According to DFT-LDA, Os3Pd4 (C2/m) (keeping the Fe3Pd4 lattice) has a mean density of states in a window of roughly ±0.2 eV centred on EF of 1.004 states/eV per atom.
At the GGA-PBEsol level, Nb2WCo4Ag (Pmmm) (ε_[100] = -3%, uniaxial) shows a mean density of states in a window of roughly ±0.2 eV centred on EF of 0.937 states/eV per atom, an energy relative to the unstrained structure of 6.324 meV atom⁻¹ and a uniaxial stress (tension positive) of -4.735 GPa.